Task: estimate the HSE06 + transition-state theory with a kT/h prefactor result for three-coordinated Si defect (2 × Si, 1 × O neighbors) near the interface of Si(001) with HfO2 (0.4 Å into the Si from interface 1, the upper (001) face of Si against HfO2, total charge 0, reaction: Si-H + H′2 → Si-H′ + HH′) (remark: one path at one site in one model; this method missed its lab check).
Answer: log₁₀ of the forward reaction rate (s⁻¹) including zero-point energy at 125 °C -12.7 and log₁₀ of the forward reaction rate (s⁻¹) including zero-point energy at 400 °C -2.0

Task: estimate the RPBE + transition-state theory with a kT/h prefactor result for an O dangling bond backed by one Si near the amorphous SiO2/monolayer MoS2 interface (1.6 Å into the amorphous SiO2 from interface 1, total charge 0, reaction: O-H + H′2 → O-H′ + HH′) (remark: one path at one site in one model; the same calculation in HSE06 missed its lab check).
Answer: log₁₀ of the forward reaction rate (s⁻¹) including zero-point energy at 125 °C -13.4, log₁₀ of the forward reaction rate (s⁻¹) including zero-point energy at 400 °C -2.4, zero-point-corrected log10 of the reverse reaction rate in s⁻¹ at 125 °C -13.4 and zero-point-corrected log10 of the reverse reaction rate in s⁻¹ at 400 °C -2.4